Calculated properties

Within r²SCAN+rVV10, Cs2ZnVS4 (space group Fddd) is found to have a mh* (∥ b) of 15 m_e, an a-axis hole effective mass of 16 m_e and a mh* (∥ c) of 32 m_e.
Within r2SCAN, RuCoScSi2 (space group I-4m2) is found to have a 3d-projected electron count per Sc site in the occupied bands of 1.8, an EF-referenced center of mass of the occupied Sc 3d partial DOS of -2.18 eV, a 3d-projected electron count per Co site in the occupied bands of 8.0, an EF-referenced center of mass of the occupied Co 3d partial DOS of -1.74 eV, a 4d-projected electron count per Ru site in the occupied bands of 7.6 and an EF-referenced center of mass of the occupied Ru 4d partial DOS of -2.92 eV.